Cu2LaO6Y (R32)
functional: DFT (r2SCAN)
formation energy: -2.2 eV per atom

AgBHg2S4 (Pmn2_1)
functional: PET-MAD-S 1.6 (machine-learned potential)
formation energy: -0.3 eV per atom

TiN (P63/mmc)
functional: RPA@PBEsol
remark: doubtful: it includes the strain energy of another functional's geometry
formation energy: -1.6 eV per atom
observed: TiN (fcc metal lattice, Fm-3m): formation enthalpy = -337.9 kJ/mol (298 K)

CsH2PdRb (R3m)
functional: AM05
formation energy: -0.3 eV per atom

TaSn3S4Se4 (P3m1)
functional: r²SCAN+D3(BJ)
formation energy: -0.6 eV per atom

ZrWSn2Se6S2 (C2/m)
functional: r²SCAN+D3(BJ)-ATM
formation energy: -0.7 eV per atom

BaCuZn2 (R3m)
functional: OFR2
formation energy: -0.2 eV per atom

vacancy-ordered double perovskite Cl6Rb2Ti (Fm-3m)
functional: PET-OMAD-S (machine-learned potential)
formation energy: -1.9 eV per atom
observed: formation enthalpy = -2.035 eV/atom

CuIn6Ni2Pd3 (R-3)
functional: DFT-LDA
remark: doubtful: it includes the strain energy of another functional's geometry
formation energy: -0.2 eV per atom

Co2Al2Ge (P-3m1)
functional: RPA@r²SCAN
formation energy: -0.3 eV per atom

Br6CdSn (R-3)
functional: r²SCAN+rVV10
formation energy: -1.0 eV per atom

AgBaNaSe4Sn (I-4)
functional: DFT (PBEsol)
formation energy: -0.9 eV per atom

NbSiW (Pnma)
functional: rVV10
remark: doubtful: it includes the strain energy of another functional's geometry
formation energy: -0.3 eV per atom

Ni5V (F-43m)
functional: r²SCAN+rVV10
formation energy: 0.0 eV per atom

BiF6K2Li (R-3)
functional: hybrid DFT (HSE06)
formation energy: -2.7 eV per atom

ScNiGa (P63/mmc)
functional: hybrid DFT (HSE06)
remark: doubtful: it includes the strain energy of another functional's geometry
formation energy: -0.7 eV per atom

NbSi3CGe3 (Pmm2)
functional: DFT-LDA
formation energy: 0.3 eV per atom

PbSiSn2 (P-6m2)
functional: hybrid DFT (HSE06)
formation energy: 0.2 eV per atom

AgCu2Ir (Pmm2)
functional: DFT (PBEsol)
formation energy: 0.3 eV per atom

NaO2Sc (R-3m)
functional: SevenNet-l3i5 (machine-learned potential)
formation energy: -2.6 eV per atom

Nb3Ta8Zr (C2/m)
functional: hybrid DFT (HSE06)
formation energy: 0.0 eV per atom

Ag2AsBa4P (P2/m)
functional: PET-MAD-S 1.6 (machine-learned potential)
formation energy: -0.8 eV per atom

ordered In0.75Ga0.25Sb (Pmm2)
functional: DFT (PBEsol)
formation energy: -0.1 eV per atom

AgSeTeY (Cmm2)
functional: PET-MAD-S 1.6 (machine-learned potential)
formation energy: -1.3 eV per atom